According to r2SCAN+U, Sr3Cr2O8 (#5) has a gap slope with pressure of -4.8 meV/GPa, a calculated gap slope with log volume of 0.42 eV, a calculated least direct gap slope with log volume of 0.21 eV, a log moment slope with log volume of 0.16 and a hydrostatic bulk modulus of 87.9 GPa.
At the r2SCAN level, Y4PdAl3 (#123) shows an elastic constant (C11) of 102 GPa, an elastic constant (C12) of 58.4 GPa, an elastic constant (C13) of 59.7 GPa, an elastic constant (C33) of 89.3 GPa, an elastic constant (C44) of 49.5 GPa and an elastic constant (C66) of 61.0 GPa.